{"formula": "BaTeO3", "sg": "P21/m", "xc": "the Bethe-Salpeter equation (on r²SCAN's bands)", "Eb^BSE (lowest singlet exciton) [eV]": 0.838, "E(first bright exciton) − E(S1) [meV]": 0.000, "energy difference ΔE between the first non-dark singlet state and the lowest singlet state [meV]": 0.000, "total oscillator strength of the first bright excitonic transition [per nm³]": 0.77, "oscillator strength of the first bright exciton along its strongest polarization direction [per nm³]": 2.3, "singlet–triplet exchange splitting of the lowest exciton [meV]": 492.3}
{"formula": "GaAlI2Cl2", "sg": "Fmm2", "xc": "the Bethe-Salpeter equation (on r²SCAN's bands)", "Eb^BSE (lowest singlet exciton) [eV]": 0.891, "E(first bright exciton) − E(S1) [meV]": 0.000, "total oscillator strength of the first bright excitonic transition [per nm³]": 5.19, "oscillator strength of the first bright exciton along its strongest polarization direction [per nm³]": 15.6, "singlet–triplet exchange splitting of the lowest exciton [meV]": 641.8}
{"formula": "K3RhH6F12", "sg": "R-3", "xc": "the Bethe-Salpeter equation (on r²SCAN's bands)", "Eb^BSE (lowest singlet exciton) [eV]": 5.144, "energy difference ΔE between the first non-dark singlet state and the lowest singlet state [meV]": 4178, "singlet–triplet exchange splitting of the lowest exciton [meV]": 607.4}
{"formula": "KGeBrF2", "sg": "P21/m", "case": "gap: G0W0", "xc": "the Bethe-Salpeter equation (on r²SCAN's bands)", "Eb^BSE (lowest singlet exciton) [eV]": 1.440, "E(first bright exciton) − E(S1) [meV]": 93, "energy difference ΔE between the first non-dark singlet state and the lowest singlet state [meV]": 93, "total oscillator strength of the first bright excitonic transition [per nm³]": 8.19, "oscillator strength of the first bright exciton along its strongest polarization direction [per nm³]": 24.6, "singlet–triplet exchange splitting of the lowest exciton [meV]": 904.7}
{"formula": "WO2Cl2", "sg": "Fmm2", "xc": "the Bethe-Salpeter equation (on r²SCAN's bands)", "Eb^BSE (lowest singlet exciton) [eV]": 0.956, "E(first bright exciton) − E(S1) [meV]": 268, "total oscillator strength of the first bright excitonic transition [per nm³]": 0.17, "oscillator strength of the first bright exciton along its strongest polarization direction [per nm³]": 0.5, "singlet–triplet exchange splitting of the lowest exciton [meV]": 340.9}
{"formula": "Ga2K2As2O7", "sg": "P-3m1", "case": "gap: G0W0", "xc": "the Bethe-Salpeter equation (on r²SCAN's bands)", "Eb^BSE (lowest singlet exciton) [eV]": 1.453, "E(first bright exciton) − E(S1) [meV]": 0.000, "energy difference ΔE between the first non-dark singlet state and the lowest singlet state [meV]": 0.000, "total oscillator strength of the first bright excitonic transition [per nm³]": 4.40, "oscillator strength of the first bright exciton along its strongest polarization direction [per nm³]": 6.6, "singlet–triplet exchange splitting of the lowest exciton [meV]": 916.6}
{"formula": "K2CaSnCl6", "sg": "Fm-3m", "xc": "the Bethe-Salpeter equation (on r²SCAN's bands)", "Eb^BSE (lowest singlet exciton) [eV]": 0.856, "E(first bright exciton) − E(S1) [meV]": 0.000, "total oscillator strength of the first bright excitonic transition [per nm³]": 5.61, "oscillator strength of the first bright exciton along its strongest polarization direction [per nm³]": 5.6, "singlet–triplet exchange splitting of the lowest exciton [meV]": 1051.9}
{"formula": "TiBr2F2", "sg": "I4/mmm", "xc": "the Bethe-Salpeter equation (on r²SCAN's bands)", "Eb^BSE (lowest singlet exciton) [eV]": 0.901, "singlet–triplet exchange splitting of the lowest exciton [meV]": 5.2}
{"formula": "HgC2O2F3", "sg": "P-1", "xc": "the Bethe-Salpeter equation (on r²SCAN's bands)", "Eb^BSE (lowest singlet exciton) [eV]": 1.826, "E(first bright exciton) − E(S1) [meV]": 474, "energy difference ΔE between the first non-dark singlet state and the lowest singlet state [meV]": 0.000, "total oscillator strength of the first bright excitonic transition [per nm³]": 3.57, "oscillator strength of the first bright exciton along its strongest polarization direction [per nm³]": 10.7, "singlet–triplet exchange splitting of the lowest exciton [meV]": 441.8}
{"formula": "Al2CF2", "sg": "I-4m2", "xc": "the Bethe-Salpeter equation (on r²SCAN's bands)", "Eb^BSE (lowest singlet exciton) [eV]": 0.471, "E(first bright exciton) − E(S1) [meV]": 0.000, "total oscillator strength of the first bright excitonic transition [per nm³]": 0.15, "singlet–triplet exchange splitting of the lowest exciton [meV]": 37.7}
{"formula": "TiNF", "sg": "Imma", "xc": "the Bethe-Salpeter equation (on r²SCAN's bands)", "Eb^BSE (lowest singlet exciton) [eV]": 0.576, "E(first bright exciton) − E(S1) [meV]": 322, "energy difference ΔE between the first non-dark singlet state and the lowest singlet state [meV]": 322, "total oscillator strength of the first bright excitonic transition [per nm³]": 3.46, "oscillator strength of the first bright exciton along its strongest polarization direction [per nm³]": 10.4, "singlet–triplet exchange splitting of the lowest exciton [meV]": 50.0}
{"formula": "tetragonal BaO2", "sg": "I4/mmm", "case": "gap: G0W0", "xc": "the Bethe-Salpeter equation (on r²SCAN's bands)", "Eb^BSE (lowest singlet exciton) [eV]": 0.604, "energy difference ΔE between the first non-dark singlet state and the lowest singlet state [meV]": 105, "singlet–triplet exchange splitting of the lowest exciton [meV]": 998.6}
{"formula": "ZnMoO4", "sg": "P2/c", "xc": "the Bethe-Salpeter equation (on r²SCAN's bands)", "Eb^BSE (lowest singlet exciton) [eV]": 0.398, "E(first bright exciton) − E(S1) [meV]": 0.000, "total oscillator strength of the first bright excitonic transition [per nm³]": 0.51, "oscillator strength of the first bright exciton along its strongest polarization direction [per nm³]": 1.5, "singlet–triplet exchange splitting of the lowest exciton [meV]": 105.3}
{"formula": "beta-SeO2", "sg": "Pmc21", "xc": "the Bethe-Salpeter equation (on r²SCAN's bands)", "Eb^BSE (lowest singlet exciton) [eV]": 1.246, "E(first bright exciton) − E(S1) [meV]": 0.000, "energy difference ΔE between the first non-dark singlet state and the lowest singlet state [meV]": 0.000, "total oscillator strength of the first bright excitonic transition [per nm³]": 3.61, "oscillator strength of the first bright exciton along its strongest polarization direction [per nm³]": 10.8, "singlet–triplet exchange splitting of the lowest exciton [meV]": 481.6}
{"formula": "TaK3O4", "sg": "C2/m", "case": "gap: G0W0", "xc": "the Bethe-Salpeter equation (on r²SCAN's bands)", "Eb^BSE (lowest singlet exciton) [eV]": 1.325, "energy difference ΔE between the first non-dark singlet state and the lowest singlet state [meV]": 115, "singlet–triplet exchange splitting of the lowest exciton [meV]": 472.2}
{"formula": "RbC2H", "sg": "P4/nmm", "xc": "the Bethe-Salpeter equation (on r²SCAN's bands)", "Eb^BSE (lowest singlet exciton) [eV]": 3.173, "E(first bright exciton) − E(S1) [meV]": 908, "total oscillator strength of the first bright excitonic transition [per nm³]": 2.36, "oscillator strength of the first bright exciton along its strongest polarization direction [per nm³]": 3.5, "ΔEST [meV]": 1099.8}
{"formula": "VSbO4", "sg": "Pnna", "case": "gap: G0W0", "xc": "the Bethe-Salpeter equation (on r²SCAN's bands)", "Eb^BSE (lowest singlet exciton) [eV]": 0.338, "offset of the lowest optically bright exciton above S1 [meV]": 147, "energy difference ΔE between the first non-dark singlet state and the lowest singlet state [meV]": 78, "total oscillator strength of the first bright excitonic transition [per nm³]": 0.16, "oscillator strength of the first bright exciton along its strongest polarization direction [per nm³]": 0.5, "singlet–triplet exchange splitting of the lowest exciton [meV]": 54.8}
{"formula": "InF3·3H2O", "sg": "Pc", "xc": "the Bethe-Salpeter equation (on r²SCAN's bands)", "Eb^BSE (lowest singlet exciton) [eV]": 1.376, "E(first bright exciton) − E(S1) [meV]": 0.000, "energy difference ΔE between the first non-dark singlet state and the lowest singlet state [meV]": 0.000, "total oscillator strength of the first bright excitonic transition [per nm³]": 0.14, "oscillator strength of the first bright exciton along its strongest polarization direction [per nm³]": 0.4, "singlet–triplet exchange splitting of the lowest exciton [meV]": 387.5}
{"formula": "Y2ONF", "sg": "P-3m1", "xc": "the Bethe-Salpeter equation (on r²SCAN's bands)", "Eb^BSE (lowest singlet exciton) [eV]": 0.769, "singlet–triplet exchange splitting of the lowest exciton [meV]": 236.8}
{"formula": "TiK2GeSe4", "sg": "I-42m", "xc": "the Bethe-Salpeter equation (on r²SCAN's bands)", "Eb^BSE (lowest singlet exciton) [eV]": 0.727, "E(first bright exciton) − E(S1) [meV]": 125, "energy difference ΔE between the first non-dark singlet state and the lowest singlet state [meV]": 125, "total oscillator strength of the first bright excitonic transition [per nm³]": 2.80, "oscillator strength of the first bright exciton along its strongest polarization direction [per nm³]": 8.4, "singlet–triplet exchange splitting of the lowest exciton [meV]": 109.6}
{"formula": "CaSrNH", "sg": "R3m", "case": "gap: G0W0", "xc": "the Bethe-Salpeter equation (on r²SCAN's bands)", "Eb^BSE (lowest singlet exciton) [eV]": 0.456, "offset of the lowest optically bright exciton above S1 [meV]": 0.000, "energy difference ΔE between the first non-dark singlet state and the lowest singlet state [meV]": 0.000, "total oscillator strength of the first bright excitonic transition [per nm³]": 0.22, "oscillator strength of the first bright exciton along its strongest polarization direction [per nm³]": 0.3}
{"formula": "Ca2SiI6", "sg": "R-3", "xc": "the Bethe-Salpeter equation (on r²SCAN's bands)", "Eb^BSE (lowest singlet exciton) [eV]": 0.672, "E(first bright exciton) − E(S1) [meV]": 0.000, "total oscillator strength of the first bright excitonic transition [per nm³]": 5.37, "oscillator strength of the first bright exciton along its strongest polarization direction [per nm³]": 8.1, "singlet–triplet exchange splitting of the lowest exciton [meV]": 765.1}
{"formula": "CuCsF4", "sg": "I4/mcm", "xc": "the Bethe-Salpeter equation (on r²SCAN's bands)", "Eb^BSE (lowest singlet exciton) [eV]": 4.425, "energy difference ΔE between the first non-dark singlet state and the lowest singlet state [meV]": 1652, "singlet–triplet exchange splitting of the lowest exciton [meV]": 873.7}
{"formula": "HgSO4", "sg": "P-42c", "xc": "the Bethe-Salpeter equation (on r²SCAN's bands)", "Eb^BSE (lowest singlet exciton) [eV]": 0.820, "E(first bright exciton) − E(S1) [meV]": 0.000, "singlet–triplet exchange splitting of the lowest exciton [meV]": 447.2}